At the DFT (r2SCAN) level, CdMgSSe (space group P-4m2) shows a mean electron mass of 0.20 m_e.

At the PET-OMAD-S (machine-learned potential) level, WMo (space group Cmmm) shows a volume of 15.5 Å³/atom.

At the hybrid DFT (HSE06) level, In3GaP2Sb2 (space group C2/m) shows a density of states within about 0.2 eV of the Fermi level of 0.351 states/eV per atom.

According to hybrid DFT (HSE06), trigonal Cd4Hg2SeTe5 (space group #156) has an energy of formation of -0.51 eV/atom.